DFT results

* Ga7P2AsSb4 in R3m, neutral P interstitial, 42-atom cell, from the pure elements: DFT-r2SCAN formation energy 2.03 eV
* MgCd2SeTe2 in C2, neutral interstitial cadmium (Cd_i), 24-atom cell, μi = μi(pure element): MS0 (remark: doubtful: it includes the strain energy of another functional's geometry) formation energy 2.05 eV
* YAgSeTe in Cmm2, neutral silver-site vacancy (V_Ag), 32-atom cell, μi = μi(pure element): DFT-HSE06 (remark: doubtful: it includes the strain energy of another functional's geometry) formation energy 1.12 eV
* Zr6CN2 in P-31m, neutral nitrogen-site vacancy (V_N), 27-atom cell, μi = μi(pure element): DFT-r2SCAN formation energy 4.39 eV
* Cr3NbTi2N6 in P3m1, neutral interstitial nitrogen (N_i), 48-atom cell, μi = μi(pure element): DFT-PBEsol formation energy 4.76 eV
* Mg2AuZn3 in Fmmm, neutral Mg vacancy (next to 4 Au, 2 Mg and 8 Zn), 36-atom cell, from the pure elements: MACE-MPA-0 (machine-learned potential) formation energy 1.08 eV
* ZrNbAl4 in F-43m, neutral niobium-site vacancy (V_Nb), 24-atom cell, μi = μi(pure element): r2SCAN-L formation energy 2.65 eV
* In3GaTe4 in Cmmm, neutral In vacancy (site 1 of 2), 32-atom cell, from the pure elements: r2SCAN+SOC (remark: doubtful: it includes the strain energy of another functional's geometry) formation energy 0.25 eV
* Sc5Ir3 in P6_3/mcm, neutral iridium-site vacancy (V_Ir), 32-atom cell, Sc-rich growth conditions: DFT-HSE06 (remark: doubtful: it includes the strain energy of another functional's geometry) formation energy -0.15 eV
* Ge3Si2 in C2/c, neutral Ge-on-Si antisite (next to 4 Ge), 50-atom cell, Ge-rich: MACE-MPA-0 (machine-learned potential) formation energy 0.01 eV
* Au2CuIn2Sn in R3m, neutral oxygen in an interstitial position (O_i), 24-atom cell, μi = μi(pure element): DFT-HSE06 (remark: doubtful: it includes the strain energy of another functional's geometry) formation energy -0.43 eV
* Ta3V8Au in P3m1, neutral tantalum-site vacancy (v_Ta) (next to 1 Au, 3 Ta and 12 V), 36-atom cell, μi = μi(pure element): DFT-PBEsol formation energy 5.17 eV